RPBE//r2SCAN+rVV10 run on hydroxylated (101) surface of α-cristobalite SiO2, 4.9 OH nm⁻², all single silanols, reaction O-WCl4* + GeH4 → O-WHCl3* + GeH3Cl (ligand swap with a co-reactant; following O-H* + WCl5 → O-WCl4* + HCl; the grafted W is bonded to one O and one OH of the surface), 1.63 nm² surface cell (remark: not checked against measurements) finished: adsorption energy before reaction (negative if bound) = -0.01 eV, reaction energy (from the separated reactants to the separated products) = -0.17 eV, reaction energy (from the separated reactants to the adsorbed products, before desorption) = 0.26 eV, desorption energy of the gaseous product = -0.43 eV
r2SCAN+rVV10//rev-vdW-DF2 run on CH3CH2CH3(ads) → CH3CH2CH2(ads) + H(ads) on CoSi(100) with mixed Co/Si termination (remark: not checked against measurements; the slab's lower magnetic state isn't used) finished: reaction energy (each species adsorbed separately) = -0.04 eV
RPBE run on Ru (elemental ruthenium) (P63/mmc), vacancy-mediated jump of one Al solute atom into an adjacent vacant Ru site, jump vector (1, 1, 0) in fractional coordinates, jump length 2.7 Å (remark: not checked against measurements) finished: energy barrier = 0.77 eV
HSE06-D3(BJ)//r2SCAN+rVV10 run on amorphous Al2O3 with 7.2 OH per nm², reaction [C6H5O]* + MoCl5 → Cl* + [C6H5O]MoCl4 at a full inhibitor layer of phenol (bound by phenol + OH* → C6H5O* + H2O; 3.6 per nm²), less one molecule per cell,, 1.11 nm² cell (remark: not checked against measurements; from a constrained structure, not a true saddle; one patch of a glass that a learned potential made; the products lie above the transition state; the slab has a lower form) finished: transition-state energy (relative to the separated reactants) = -0.30 eV